Computed values

crystal; symmetry; system; method; remark; result
LaTiO₃; #12; (001) surface plane, film thickness 17.5 Å; PBEsol; -; surface energy 1.50 J/m²
NbRuNiAl; #119; -; PET-OMat-S (machine-learned potential); -; lowest optical phonon at the zone centre (negative if imaginary) 150.9 cm⁻¹
Ti5NbAl2C4; P3m1; neutral Ti-on-Al antisite (next to 6 Al, 3 Nb and 3 Ti), 48-atom cell, from the pure elements; PET-MAD-S 1.6 (machine-learned potential); -; formation energy 0.92 eV
Fe₄Pt₃Ni; #123; -; r2SCAN; -; formation energy -0.26 eV per atom
BiInTe₃; #11; atomically thin sheet, 1-layer; HSE06+D3; -; cleavage energy 0.14 J/m²
Y₃AlO₆; #148; neutral Y interstitial (Yᵢ), 40-site supercell, all Δμ = 0 relative to the elemental phases; r2SCAN; -; formation energy 5.46 eV
Ca3ZnAl3Sn2; P31m; Sb substituting for Sn, 1 in 12; BEEF-vdW; doubtful: it includes the strain energy of another functional's geometry; substitution energy -0.47 eV
ScPdGa₄; #11; neutral Pd monovacancy (V_{Pd}), 24-atom host supercell; r2SCAN; -; "mean outward shift of the defect site's first shell of neighbours -0.210 Å; largest shift of a host atom 0.308 Å"
Zr₅C₄N; #12; neutral C monovacancy (V_{C}) (site 2 of 2), 30-atom host supercell; r2SCAN+D3(BJ); -; density of states within about 0.4 eV of the Fermi level 0.210 states/eV per atom
TiCu2Al; P4mm; neutral Cu vacancy (next to 1 Al, 4 Cu and 4 Ti), 48-atom cell; r2SCAN; doubtful: the result may have an error that comes from the set-up or the analysis; mean outward shift of the defect site's first shell of neighbours -0.103 Å
ZrTiMo₂C₄; #12; (010) surface plane, film thickness 7.7 Å; LDA; doubtful: it includes the strain energy of another functional's geometry; surface energy 3.44 J/m²
AgGaSTe; #9; (010) surface plane, film thickness 4.2 Å; r2SCAN; -; ionization energy 5.92 eV
Sc₂ZrNiAu₂Al₃; #38; (010) surface plane, film thickness 18.7 Å; r2SCAN; -; work function 3.80 eV
Sr₂TiOsO₆; #225; N incorporated on the O sublattice (N_{O}), on 1 of 18 sublattice sites; PBEsol; -; substitution energy 2.88 eV
Zr₅CoPb₃; #193; Al incorporated on the Co sublattice (Al_{Co}), on 1 of 4 sublattice sites; PET-OMat-S (machine-learned potential); -; substitution energy -0.40 eV
ZrPt₂Se₅Te; #8; atomically thin sheet, 1-layer; HSE06+D3; doubtful; ionization energy 5.53 eV